a-Al2O3 covered by largely disordered Pd3Lu, interfacial oxygen 7 nm⁻² by r²SCAN (remark: a learned potential made the glass; this method failed its lab check) → EWF 5.283 eV
X1 oxyorthosilicate-structured La2SiO5(100) covered by W(110) by r2SCAN+rVV10 → interlayer distance at the interface 2.26 Å
orthorhombic TlI(010)/hexagonal BaAgP(0001) heterojunction by r2SCAN+rVV10 with HSE06 band edges → VBO (TlI relative to BaAgP) -2.18 eV
rock salt-structured KBr(110) covered by Li(110) by r2SCAN+rVV10 → interlayer distance at the interface 2.62 Å
CoSi2 on Si(111), with segregated Au by r²SCAN → interfacial energy 0.65 J/m^2
cubic BaF2(111) covered by hexagonal MoSe2(0001) by r2SCAN+rVV10 → work of interfacial separation 0.27 J/m^2, minimum distance across the interface d_min 3.07 Å, interfacial dipole energy 0.10 eV
SrZrO3/Ba0.5Sr0.5Zr0.25Hf0.75O3 heterojunction, (001) orientation, at the in-plane lattice constant of SrZrO3 by a dielectric-dependent hybrid+SOC (remark: this method failed a lab check: barrier for electrons) → CBO (Ba0.5Sr0.5Zr0.25Hf0.75O3 relative to SrZrO3) -0.018 eV
tetragonal SnO(001) covered by rhombohedral MgCN2(01-12) by r2SCAN+rVV10 → work of interfacial separation 0.25 J/m^2, minimum distance across the interface d_min 3.44 Å, interfacial dipole energy 0.04 eV